PBEsol run on Al1 B2 (P6/mmm) finished: ρ(300 K) = 3.6 μΩ·cm
PBEsol run on 1T-NiTe₂ finished: ρ(300 K) = 18.1 μΩ·cm
r2SCAN run on Pd1 Sn2 (Fm3̄m) finished: ρ(300 K) = 12.0 μΩ·cm
r2SCAN run on As1 Mo3 P2 (P6̄m2), constrained to the Ta₃AsP₂ lattice finished: ρ(300 K) = 19.3 μΩ·cm